First-principles data

magnesium metagermanate (MgGeO3) in Pbca, (001)-plane biaxial strain: -0.75% by rigid-ion Morse (force field) => lowest zone-center optical phonon frequency (negative if imaginary) 47.13 cm-1
YLa5Se4 in I4/m by PET-OMat-S (machine-learned potential) => lowest zone-center optical phonon frequency (negative if imaginary) 18.46 cm-1
Ti2Ge2Te7 in C2/m by PET-OMat-S (machine-learned potential) => lowest zone-center optical phonon frequency (negative if imaginary) -45.65 cm-1
Sn2TaS6 in C2/m by rVV10 => lowest zone-center optical phonon frequency (negative if imaginary) 16.87 cm-1